DFT results

At the r²SCAN level, NaInO2 (space group R-3m, rhombohedral) shows a crystallographic density Dx of 5.72 g/cm3 and a decomposition energy (negative if stable) of -173 meV atom⁻¹.
At the RPBE level, the (103) surface of LaCu2P2 (space group I4/mmm) shows a *CH3 adsorption energy ΔE from RPBE of 0.43 eV.
At the r2SCAN level, GaAs with 10% GaP, doped with 10^17.9 cm⁻³ Be, grown at 800 °C with anion share 0.94 and 10^−1.5 bar of hydrogen, annealed at 425 °C shows a dopant supersaturation of -0.836 eV.
According to HSE06+D3, Al2CO (space group I-42d, tetragonal) has an average volume per atom of 10.9 Å³/atom.
At the r²SCAN level, Ag2Si2O5 (space group Pc, monoclinic) shows a formation energy of -2.03 eV/atom.
At the PBEsol level, La5Ni2Ir3 (space group Immm, orthorhombic) shows a formation energy of -0.49 eV/atom.
According to r²SCAN, NiIrGaGe (space group R3, rhombohedral) has an average volume per atom of 13.6 Å³/atom.
According to r2SCAN, Al-doped 4H-SiC (10^20.5 cm⁻³) grown at 2200 °C with an anion share of 0.7 (remark: in holes, at the solubility limit) has a base-10 logarithm of the doping limit per cm³ of 20.61.